r²SCAN gives YMgPd4 (F-43m) a nearest-neighbour spacing d(Pd–Pd) of 2.65 Å, a first-neighbor distance r(Mg–Pd) of 3.12 Å and a first-neighbor distance r(Y–Pd) of 3.12 Å.
r²SCAN gives Y2CuTiS5 (Cmc2_1) a first-neighbor distance r(Cu–S) of 2.23 Å, a first-neighbor distance r(Ti–S) of 2.34 Å and a first-neighbor distance r(Y–S) of 2.78 Å.
r²SCAN gives Sr2Au4ZnGe3 (P-4m2) a first-neighbor distance r(Au–Ge) of 2.55 Å, a first-neighbor distance r(Au–Zn) of 2.61 Å and a first-neighbor distance r(Sr–Ge) of 3.40 Å.
r²SCAN gives CsAg2HgF8 (P-1) a first-neighbor distance r(Ag–F) of 1.96 Å, a first-neighbor distance r(Hg–F) of 2.27 Å and a first-neighbor distance r(Cs–F) of 2.89 Å.
r2SCAN+rVV10 gives SrInSnH (P3m1) a first-neighbor distance r(In–H) of 1.91 Å, a first-neighbor distance r(Sr–H) of 2.70 Å and a first-neighbor distance r(In–Sn) of 2.80 Å.
r²SCAN gives MgAl2S4 (Fd-3m) a first-neighbor distance r(Mg–S) of 2.41 Å and a first-neighbor distance r(Al–S) of 2.43 Å.
r2SCAN+rVV10 gives Cs4LaCe3S8 (R-3m) a first-neighbor distance r(Ce–S) of 2.88 Å, a first-neighbor distance r(La–S) of 2.91 Å and a first-neighbor distance r(Cs–S) of 3.50 Å.
r2SCAN+U gives Sr2GaWO6 (P2_1/c) a first-neighbor distance r(W–O) of 1.91 Å, a first-neighbor distance r(Ga–O) of 1.94 Å and a first-neighbor distance r(Sr–O) of 2.55 Å.
r²SCAN gives ordered Mg2RhSn0.5Si0.5 (P-6m2) a first-neighbor distance r(Rh–Si) of 2.52 Å, a first-neighbor distance r(Rh–Sn) of 2.52 Å, a first-neighbor distance r(Mg–Rh) of 2.82 Å and a nearest-neighbour spacing d(Mg–Mg) of 2.84 Å.
r2SCAN+U gives Na2CaCoCl6 (R3) a first-neighbor distance r(Co–Cl) of 2.46 Å, a first-neighbor distance r(Ca–Cl) of 2.70 Å and a first-neighbor distance r(Na–Cl) of 2.72 Å.
r²SCAN predicts that ordered Ba2.5Ca0.5Au2 (C2/m) has a first-neighbor distance r(Ca–Au) of 3.15 Å and a first-neighbor distance r(Ba–Au) of 3.18 Å.
r²SCAN predicts that Rb3Pr2PmO6 (C2/m) has a first-neighbor distance r(Pm–O) of 2.41 Å, a first-neighbor distance r(Pr–O) of 2.44 Å and a first-neighbor distance r(Rb–O) of 2.95 Å.